First-principles data

* formation of rearranged CF3CHFCF2⁻ and neutral F by DEA to CF3CHFCF3 in the gas phase, parent molecule: 1,1,1,2,3,3,3-heptafluoropropane: CCSD(T)//ωB97X-D3(BJ) (remark: not checked against measurements) reaction threshold energy from thermochemistry at 0 K 2.40 eV
* gas-phase dissociative electron attachment e⁻ + Y(allyl)3 → Y(allyl)2⁻ + allyl: r2SCAN-D4//ωB97X-D3(BJ) (remark: not checked against measurements; a ground state's spin is unsure) reaction threshold energy from thermochemistry at 0 K 2.37 eV
* gas-phase ion-pair formation e⁻ + Sb(NMe2) → Sb⁻ + NMe2⁺ (rearranged) + e⁻: PBE0-D3(BJ)//ωB97X-D3(BJ) (remark: not checked against measurements; a ground state's spin is unsure) reaction threshold energy from thermochemistry at 0 K 6.69 eV
* gas-phase dissociative electron attachment e⁻ + Ru(allyl)Br(CO) → Ru(allyl)Br⁻ + CO: CCSD(T)//ωB97X-D3(BJ) (remark: not checked against measurements; some of this molecule's thresholds have a large triples correction) reaction threshold energy from thermochemistry at 0 K 0.22 eV